Simulation summary

[RPBE//rev-vdW-DF2] CH2NH adsorbed on Si-terminated tetragonal MoSi2(112) (remark: the same calculation in rev-vdW-DF2 missed its lab check on binding energies): harmonic free energy of adsorption at 10 Pa and 200 °C = 0.21 eV, harmonic free energy of adsorption at 10 Pa and 300 °C = 0.48 eV, harmonic free energy of adsorption at 10 Pa and 400 °C = 0.74 eV
[RPBE//rev-vdW-DF2] MoO2Br on Mo(110) (remark: the same calculation in rev-vdW-DF2 missed its lab check on binding energies; some starts fell apart, so it may be short-lived): harmonic free energy of adsorption at 10 Pa and 200 °C = -2.38 eV, harmonic free energy of adsorption at 10 Pa and 300 °C = -2.08 eV, harmonic free energy of adsorption at 10 Pa and 400 °C = -1.78 eV
[rev-vdW-DF2] CO on Ru(0001) (remark: this method missed its lab check on binding energies): harmonic free energy of adsorption at 10 Pa and 200 °C = -0.89 eV, harmonic free energy of adsorption at 10 Pa and 300 °C = -0.66 eV, harmonic free energy of adsorption at 10 Pa and 400 °C = -0.44 eV